Computed values

Ir(111) surface with a 1/4 ML (2×2) oxygen overlayer in fcc hollow sites, surface O atom (bonded to 3 Ir, and to Mg of the adsorbate; 0.1 Å above the adsorbate-free surface's top heavy atom) beside intact adsorbed MgCp2, at a coverage of 0.98/nm² / PBEsol ΔSCF on r²SCAN+rVV10 geometries (remark: its lab check passed, but had no case like this; partly dissociated, with a bond stretched by over 18%) / oxygen 1s electron binding energy below the Fermi level after calibration against a single experimental peak 530.65 eV
Si(001)-2×1 surface without adsorbates, band of the Si-Si stretch of SiH3 bonded to Si (mixed with the motion of the slab's own bonds; one mode per cell) at the reacting site after the step SiH4(g) → SiH3* + H* (at the two atoms of one dimer (bare Si and bare Si)), A_cell = 2.4 nm² / rev-vdW-DF2 (remark: the product may have lower forms) / average length of the stretching bonds 2.359 Å
amorphous Al₂O₃ bearing 7.2 fluorine atoms per square nanometer, Cl atom (bonded to B, and to Al of the surface; Cl-B 1.88 Å, Cl-surface Al 2.59 Å) of intact adsorbed BCl3, at a coverage of 0.90/nm² / PBEsol ΔSCF on r²SCAN+rVV10 geometries (remark: its lab check passed, but had no case like this; one small patch, and a learned potential made the glass; the surface is metastable, as it has a lower form; partly dissociated, with a bond stretched by over 18%; at best metastable, as a reacted form is lower; a bond of the surface opens) / Cl 2p3/2 core-level binding energy (CLBE, from the surface's pre-adsorption vacuum level, aligned to one measured peak) 206.00 eV
gallium nitride (GaN), Ge_N, charge 0, spin 1/2, about C1 symmetry, nucleus: Ga with 4 N at 1.92 to 1.95 Å, 5.01 Å from the atom with the most spin / r²SCAN on HSE06 geometries / nuclear quadrupole coupling constant (NQCC) of gallium-69 -7.28 MHz / atomic spin population (Voronoi partitioning) 0.006 electrons